the reactant complex of the gas-phase insertion Al(CH3)2Cl + SiH2 → Al(SiH2Cl)(CH3)2, singlet by ωB97M-V//ωB97X-D3(BJ) (remark: not checked against measurements) => H_rel (298 K, separated reactants as zero) -121.8 kJ/mol
product complex of the gas-phase reaction Si(CH3)2(N(CH3)2)2 + cyclo[NHSiH2NHSiH2] → Si(CH3)2(N(CH3)2)(cyclo[NSiH2NHSiH2]) + HN(CH3)2, singlet; second reactant: a molecular model of a silazane ring of two Si; surface modeled: silicon nitride by r²SCAN-D4//ωB97X-D3(BJ) (remark: not checked against measurements; a structure keeps a stray imaginary mode) => H_rel (298 K, separated reactants as zero) -69.5 kJ/mol
intermediate species formed as MoO2Br2 and N2H4 undergo gas-phase protonolysis to MoO2(NH2NH)Br and HBr, singlet, whose only reacting bonds are the old H-N and the new Mo-N by PBE0-D3(BJ)//ωB97X-D3(BJ) (remark: not checked against measurements) => H_rel (298 K, separated reactants as zero) -5.3 kJ/mol
the product complex of the gas-phase abstraction Rh(acac)(cod) + OH → Rh(cyclo[CH2CH2CHCHCH2CHCHCH])(acac) + H2O, doublet; acac: acetylacetonate, cod: 1,5-cyclooctadiene by r²SCAN-D4//ωB97X-D3(BJ) (remark: not checked against measurements) => H_rel (298 K, separated reactants as zero) -122.0 kJ/mol
reactant complex for gas-phase oxidative addition of N2H4 to W(CO)5 to give W(NH2)2(CO)5, singlet by ωB97M-V//ωB97X-D3(BJ) (remark: not checked against measurements) => H_rel (298 K, separated reactants as zero) -139.8 kJ/mol
product complex for the gas-phase ligand-exchange reaction ZnCl2 + AlH3 → ZnHCl + AlH2Cl, singlet by ωB97M-V//ωB97X-D3(BJ) (remark: not checked against measurements) => H_rel (298 K, separated reactants as zero) -163.3 kJ/mol
reactant complex of the gas-phase reaction Ru(C2H5)Cp(CO)2 + Si(OH)4 → Ru(OSi(OH)3)(C2H5)(CO)2 + CpH, singlet; second reactant: a molecular model of a silanol, in a model with no Si-H; surface modeled: silica by ωB97M-V//ωB97X-D3(BJ) (remark: not checked against measurements) => H_rel (298 K, separated reactants as zero) -26.5 kJ/mol
reactant complex of the gas-phase abstraction MoH2Cp2 + OH → MoHCp2 + H2O, doublet by r²SCAN-D4//ωB97X-D3(BJ) (remark: not checked against measurements) => H_rel (298 K, separated reactants as zero) -142.6 kJ/mol
the reactant complex of the gas-phase oxidative addition CuI + NH3 → CuH(NH2)I, singlet by r²SCAN-D4//ωB97X-D3(BJ) (remark: not checked against measurements) => H_rel (298 K, separated reactants as zero) -167.6 kJ/mol
reactant complex of the gas-phase ligand exchange Rh(acac)(cod) + Zn(C2H5)2 → Rh(C2H5)(cod) + Zn(C2H5)(acac), singlet; acac: acetylacetonate, cod: 1,5-cyclooctadiene by PBE0-D3(BJ)//ωB97X-D3(BJ) (remark: not checked against measurements) => H_rel (298 K, separated reactants as zero) -37.0 kJ/mol
pre-reactive complex for gas-phase ligand exchange between SiH(CH3)3 and BH3 to form SiH2(CH3)2 and BH2CH3, singlet by ωB97M-V//ωB97X-D3(BJ) (remark: not checked against measurements) => H_rel (298 K, separated reactants as zero) -60.3 kJ/mol
product complex for the gas-phase ligand-exchange reaction MoCl5 + Zn(C2H5)2 → Mo(C2H5)Cl4 + Zn(C2H5)Cl, doublet by PW6B95-D3(BJ)//ωB97X-D3(BJ) (remark: not checked against measurements) => H_rel (298 K, separated reactants as zero) -183.9 kJ/mol
product complex for the gas-phase ligand-exchange reaction HfF4 + AlH(CH3)2 → HfHF3 + Al(CH3)2F, singlet by ωB97M-V//ωB97X-D3(BJ) (remark: not checked against measurements) => H_rel (298 K, separated reactants as zero) -132.0 kJ/mol
pre-reactive complex for gas-phase ligand exchange between Ta(CH3)3Cl2 and AlH3 to form TaH(CH3)3Cl and AlH2Cl, singlet by ωB97M-V//ωB97X-D3(BJ) (remark: not checked against measurements) => H_rel (298 K, separated reactants as zero) -69.5 kJ/mol
the reactant complex of the gas-phase oxidative addition CuCl + N2H4 → Cu(NH2)2Cl, singlet by PBE0-D3(BJ)//ωB97X-D3(BJ) (remark: not checked against measurements) => H_rel (298 K, separated reactants as zero) -161.0 kJ/mol
product-side complex on the gas-phase abstraction pathway from NbF5 + H to NbF4 + HF, doublet by PW6B95-D3(BJ)//ωB97X-D3(BJ) (remark: not checked against measurements) => H_rel (298 K, separated reactants as zero) -85.3 kJ/mol